First-principles data

## InBP2 [R3m]
PBEsol results
Debye temperature from elastic wave velocities: 397.4 K

## Ca2PBr [R-3m]
PBEsol results
Debye temperature from elastic wave velocities: 310.8 K

## ordered In0.5Ga0.25Al0.25As [P-42m]
PBEsol results
Debye temperature from elastic wave velocities: 284.6 K

## Cd2BeSeTe2 [I-4m2]
PBEsol results
Debye temperature from elastic wave velocities: 207.4 K

## Nb6SnPb [Pm-3]
PET-MAD-S 1.6 (machine-learned potential) results
Debye temperature from elastic wave velocities: 305.7 K

## Ru3Rh [P-6m2]
PBEsol results
Debye temperature from elastic wave velocities: 535.9 K

## wurtzite InN, +1.5% (0001) biaxial strain
PBEsol results
Debye temperature from elastic wave velocities: 375.6 K
expt.: unstrained InN (P63mc): Debye temperature = 660 K (298 K)

## TaRhAl2 [P4/mmm]
r²SCAN results
Debye temperature from elastic wave velocities: 394.3 K

## GaBP2 [P-4m2]
PBEsol results
Debye temperature from elastic wave velocities: 618.9 K

## AlB2-type ZrB2
PBEsol results
Debye temperature from elastic wave velocities: 942.1 K
expt.: Debye temperature = 585 K (calorimetric, low temperature, acoustic modes only convention, low-temperature heat capacity)

## monoclinic YNbO4
PET-OMAD-S (machine-learned potential) results
Debye temperature from elastic wave velocities: 491.6 K

## Sc4S3N [Pm-3m]
PET-OMAD-S (machine-learned potential) results
Debye temperature from elastic wave velocities: 587.5 K

## TiO [P63/mmc]
PBEsol results
Debye temperature from elastic wave velocities: 873.8 K
expt.: TiO (cubic, Fm-3m): Debye temperature = 612 K

## GaYN2 [P-4m2]
PBE results
Debye temperature from elastic wave velocities: 355.7 K

## NiWMoAl [F-43m]
PBEsol results
Debye temperature from elastic wave velocities: 301.8 K

## ZrWSi [P3m1]
PBEsol results
Debye temperature from elastic wave velocities: 252.5 K

## ordered In0.5Al0.5N [P3m1]
PBEsol results
Debye temperature from elastic wave velocities: 527.9 K